Calculated properties

compound; system; functional; remark; result
SiHCl3(ads) → SiCl3(ads) + H(ads) on Si-terminated Mo3Si(110), PF3-precovered at 3.7 nm⁻²; periodic surface cell of 1.35 square nanometres; harmonic transition-state theory on optB88-vdW//rev-vdW-DF2; "the same calculation in rev-vdW-DF2 missed its lab check on clean surfaces' barriers; may be too fast, as any rise to the separated fragments isn't counted"; "log₁₀ of the forward rate constant k_f (s⁻¹) at 200 °C 6.8; log₁₀ of the forward rate constant k_f (s⁻¹) at 300 °C 7.7; log₁₀ of the forward rate constant k_f (s⁻¹) at 400 °C 8.3"
the reaction HCl* → Cl* + H* on Al-terminated RuAl(100) precovered with 5.6 Cl per nm²; 1.07 nm² cell; harmonic transition-state theory on r²SCAN+rVV10//rev-vdW-DF2; "the same calculation in rev-vdW-DF2 missed its lab check on clean surfaces' barriers; an adsorbed state may be short-lived; the search may have missed a lower arrangement of the layer"; "log₁₀ of the forward rate constant k_f (s⁻¹) at 200 °C 9.1; log₁₀ of the forward rate constant k_f (s⁻¹) at 300 °C 9.9; log₁₀ of the forward rate constant k_f (s⁻¹) at 400 °C 10.4"
the reaction Ru(acac)2(CO)2* → Ru(acac)(CO)2* + acac* on Ru(10-15) precovered with 4.1 CH3 per nm²; 1.69 nm² cell, acac: acetylacetonate; harmonic transition-state theory on r²SCAN+rVV10//rev-vdW-DF2; "the same calculation in rev-vdW-DF2 missed its lab check on clean surfaces' barriers; DFT didn't follow the whole path; may be too fast, as any rise to the separated fragments isn't counted"; "log₁₀ of the forward rate constant k_f (s⁻¹) at 200 °C 6.4; log₁₀ of the forward rate constant k_f (s⁻¹) at 300 °C 7.4; log₁₀ of the forward rate constant k_f (s⁻¹) at 400 °C 8.1"
reaction Ti(CH2)(CH3)Cp2* → Ti(CH3)Cp2* + CH2* on Si-terminated C49-TiSi2(021) (axes a < c < b); -; harmonic transition-state theory on r²SCAN+rVV10//rev-vdW-DF2; the same calculation in rev-vdW-DF2 missed its lab check on barriers; "log₁₀ of the forward rate constant k_f (s⁻¹) at 200 °C 3.3; log₁₀ of the forward rate constant k_f (s⁻¹) at 300 °C 4.9; log₁₀ of the forward rate constant k_f (s⁻¹) at 400 °C 6.0; log10 of the reverse rate constant in s⁻¹ at 300 °C, per site at unit coverages 5.2"
HI(ads) → H(ads) + I(ads) over Mo(110) at 3.6 nm⁻² PF3 precoverage; periodic surface cell of 1.12 square nanometres; harmonic transition-state theory on r²SCAN+rVV10//rev-vdW-DF2; "the same calculation in rev-vdW-DF2 missed its lab check on clean surfaces' barriers; the saddle is mainly another motion than the bond's breaking"; "log₁₀ of the forward rate constant k_f (s⁻¹) at 200 °C 11.3; log₁₀ of the forward rate constant k_f (s⁻¹) at 300 °C 11.5; log₁₀ of the forward rate constant k_f (s⁻¹) at 400 °C 11.7; log10 of the reverse rate constant in s⁻¹ at 300 °C, per site at unit coverages -10.2"
the reaction CH3* → CH2* + H* on Rh(211) precovered with 7.5 CH3 per nm²; 1.07 nm² cell; harmonic transition-state theory on RPBE//rev-vdW-DF2; the layer rearranges into a higher form than its reference, and a lower one may exist; "log₁₀ of the forward rate constant k_f (s⁻¹) at 200 °C 10.1; log₁₀ of the forward rate constant k_f (s⁻¹) at 300 °C 10.6; log₁₀ of the forward rate constant k_f (s⁻¹) at 400 °C 11.0"
reaction Ir(CH2CHCHCH2)(Cp)* → Ir(cyclo[CCHCHCHCH])(CH2CHCHCH2)* + H* on Ir(211) precovered with 1.6 (Cp) per nm²; periodic surface cell of 1.82 square nanometres; harmonic transition-state theory on r²SCAN+rVV10//rev-vdW-DF2; "the same calculation in rev-vdW-DF2 missed its lab check on clean surfaces' barriers; the barrier may be too high, as the path starts above the reactants' lowest state; may be too fast, as any rise to the separated fragments isn't counted"; "log₁₀ of the forward rate constant k_f (s⁻¹) at 200 °C 6.9; log₁₀ of the forward rate constant k_f (s⁻¹) at 300 °C 7.7; log₁₀ of the forward rate constant k_f (s⁻¹) at 400 °C 8.4; log10 of the probability of reaction per impinging gas molecule at 300 °C, provided the layer does not block it 0.0"
dissociation of adsorbed CH3CH2CH2 into adsorbed CH3CHCH2 and H on Pt(111); -; harmonic transition-state theory on RPBE//rev-vdW-DF2; -; "log₁₀ of the forward rate constant k_f (s⁻¹) at 200 °C 5.5; log₁₀ of the forward rate constant k_f (s⁻¹) at 300 °C 6.8; log₁₀ of the forward rate constant k_f (s⁻¹) at 400 °C 7.7; log10 of the reverse rate constant in s⁻¹ at 300 °C, per site at unit coverages 5.2"
the reaction Si3H8* → SiH3SiH2SiH2* + H* on Si-terminated tetragonal MoSi2(112) precovered with 4.0 PF3 per nm²; 1.24 nm² cell; harmonic transition-state theory on rev-vdW-DF2; "this method missed its lab check on clean surfaces' barriers; the surface itself rearranges; the layer rearranges into a lower form than its reference; an adsorbed state may be short-lived; the layer has a lower arrangement that the search missed; counts from the reactant's rearranged layer; the top may be too high, as its layer is in a higher form than the reactant's; the search may have missed a lower arrangement of the layer"; "log₁₀ of the forward rate constant k_f (s⁻¹) at 200 °C 7.8; log₁₀ of the forward rate constant k_f (s⁻¹) at 300 °C 8.5; log₁₀ of the forward rate constant k_f (s⁻¹) at 400 °C 9.0"
the reaction CF2C(OH)CHC(CF3)OH* → CF3C(O)CHC(CF2)OH* + H* on Al/Cu-terminated η2-CuAl(001) (axes b < c < a); -; harmonic transition-state theory on optB88-vdW//rev-vdW-DF2; the same calculation in rev-vdW-DF2 missed its lab check on barriers; "log₁₀ of the forward rate constant k_f (s⁻¹) at 200 °C 7.5; log₁₀ of the forward rate constant k_f (s⁻¹) at 300 °C 8.5; log₁₀ of the forward rate constant k_f (s⁻¹) at 400 °C 9.2; log10 of the reverse rate constant in s⁻¹ at 300 °C, per site at unit coverages 0.4; base-10 logarithm of the reactive sticking coefficient at 300 °C 0.0"
CH3CH(CH3)NH2* → CH3CH(CH3)NH* + H* on θ-CuAl2(101) (Al/Cu-terminated); -; harmonic transition-state theory on r²SCAN+rVV10//rev-vdW-DF2; the same calculation in rev-vdW-DF2 missed its lab check on barriers; "log₁₀ of the forward rate constant k_f (s⁻¹) at 200 °C 2.9; log₁₀ of the forward rate constant k_f (s⁻¹) at 300 °C 4.7; log₁₀ of the forward rate constant k_f (s⁻¹) at 400 °C 5.9; log10 of the reverse rate constant in s⁻¹ at 300 °C, per site at unit coverages 0.1; base-10 logarithm of the reactive sticking coefficient at 300 °C -1.0"
reaction Ti(N(CH3)2)2Cl2* → Ti(CH3NCH2)(N(CH3)2)Cl2* + H* on Al-terminated Al3Ti(110) precovered with 2.9 CH3CH(CH2)CH3 per nm²; periodic surface cell of 1.4 square nanometres; harmonic transition-state theory on r²SCAN+rVV10//rev-vdW-DF2; "the same calculation in rev-vdW-DF2 missed its lab check on clean surfaces' barriers; the layer rearranges into a higher form than its reference, and a lower one may exist; the search may have missed a lower arrangement of the layer; may be too fast, as any rise to the separated fragments isn't counted"; "log₁₀ of the forward rate constant k_f (s⁻¹) at 200 °C -2.2; log₁₀ of the forward rate constant k_f (s⁻¹) at 300 °C 0.5; log₁₀ of the forward rate constant k_f (s⁻¹) at 400 °C 2.4; log10 of the probability of reaction per impinging gas molecule at 300 °C, provided the layer does not block it -11.5"
reaction ScCl3* + SiH3* → ScCl2* + SiH3Cl* on Sc/Si-terminated ScSi(010) (axes c < a < b); -; harmonic transition-state theory on optB88-vdW//rev-vdW-DF2; "the same calculation in rev-vdW-DF2 missed its lab check on barriers; no saddle was found on the path"; "common logarithm of the rate constant of the forward reaction in s⁻¹ per site, at 200 °C and unit coverages -13.4; common logarithm of the rate constant of the forward reaction in s⁻¹ per site, at 300 °C and unit coverages -8.8; common logarithm of the rate constant of the forward reaction in s⁻¹ per site, at 400 °C and unit coverages -5.5; log10 of the reverse rate constant in s⁻¹ at 300 °C, per site at unit coverages 11.1"
the reaction ZrCp2Cl2* + Al(C2H5)3* → Al(C2H5)3Cl* + ZrCp2Cl* on Al-terminated D023-ZrAl3(110); -; harmonic transition-state theory on r²SCAN+rVV10//rev-vdW-DF2; the same calculation in rev-vdW-DF2 missed its lab check on barriers; "common logarithm of the rate constant of the forward reaction in s⁻¹ per site, at 200 °C and unit coverages 4.8; common logarithm of the rate constant of the forward reaction in s⁻¹ per site, at 300 °C and unit coverages 6.3; common logarithm of the rate constant of the forward reaction in s⁻¹ per site, at 400 °C and unit coverages 7.4; log10 of the reverse rate constant in s⁻¹ at 300 °C, per site at unit coverages 6.4"
the reaction SiH3CH3* → CH3* + SiH3* on Si-terminated NiSi2(111) precovered with 15.6 Si per nm²; 1.15 nm² cell; harmonic transition-state theory on optB88-vdW//rev-vdW-DF2; the same calculation in rev-vdW-DF2 missed its lab check on clean surfaces' barriers; "log₁₀ of the forward rate constant k_f (s⁻¹) at 200 °C -7.4; log₁₀ of the forward rate constant k_f (s⁻¹) at 300 °C -4.1; log₁₀ of the forward rate constant k_f (s⁻¹) at 400 °C -1.8; base-10 logarithm of the reactive sticking coefficient at 300 °C -16.3"
splitting of SiH3SiHSiH3* into SiH3SiH* and SiH3* on the Mo5Si3(110) surface with silicon as the outermost layer; -; harmonic transition-state theory on rev-vdW-DF2; this method missed its lab check on barriers; "log₁₀ of the forward rate constant k_f (s⁻¹) at 200 °C 8.6; log₁₀ of the forward rate constant k_f (s⁻¹) at 300 °C 9.3; log₁₀ of the forward rate constant k_f (s⁻¹) at 400 °C 9.8; log10 of the reverse rate constant in s⁻¹ at 300 °C, per site at unit coverages 2.0"